Simulation summary

Within PBEsol on HSE06 geometries, a C dopant on an O site in HZO in Pc, monoclinic (polar orthorhombic phase, Hf and Zr in alternate (001) planes, charge -1, spin 1/2, on the O site with 2 Hf and 2 Zr at a mean 2.19 Å, about C1 symmetry, nucleus: O with 2 Zr at 2.02 to 2.16 Å and 1 Hf at 2.15 Å, 2.84 Å from the atom with the most spin) (remark: this charge is never the stable one) is found to have an isotropic ¹⁷O hyperfine coupling a of -5.51 MHz, an axial ¹⁷O hyperfine coupling b (A∥ = a + 2b) of -2.99 MHz, a quadrupole coupling eQVzz/h of ¹⁷O of 1.18 MHz and a net spin on the atom (in its Voronoi cell) of 0.019 electrons. Within r2SCAN ΔSCF on r2SCAN+rVV10 geometries, a Br atom (bonded to 3 Ru of the surface) of adsorbed atomic Br on adsorbate-free Ru(0001) (surface coverage 0.99 nm⁻²) is found to have a core-level Br 3d5/2 binding energy (from the Fermi level, calibrated to one measured line) of 69.30 eV.